Computed values

With revPBE+D3, we obtain for BiSbSTe2 (R3m, No. 160) a CBM effective mass of 0.20 mₑ. With DFT-PBE, we obtain for NaLiTiCoO4 (Cm, No. 8) (remark: doubtful: the gap is so narrow that the bands may be inverted) a CBM effective mass of 2.51 mₑ. Calculations on Sc3GaAl4N8 (R-3m, No. 166) with DFT-PBE yield a CBM effective mass of 0.40 mₑ. With LDA (VWN), we obtain for a sheet of alpha-PtO2 (P-3m1) (2 layers) a CBM effective mass of 1.08 mₑ.